Calculated properties

Pm-3m FeNi₃ (111) covered by P-6m2 TaN (11-20) by r2SCAN+rVV10 → interface separation energy 3.85 J m⁻², minimum distance across the interface d_min 1.93 Å, Φ(TaN) − Φ(FeNi₃) -0.52 eV